First-principles data

Crystal & Space group & experiment & Functional & Result \\
\hline
spinel calcium chromite & - & CaCr2O4 (phase not stated): density 4.8 g/cm³ (pycnometry) & r2SCAN & density 4.23 g/cm³; energy above competing phases 69 meV/atom; cohesive energy 5.57 eV/atom \\
Cl1 O1 Rb3 & R-3c, No. 167 & - & HSE06 & calculated band gap 1.8 eV \\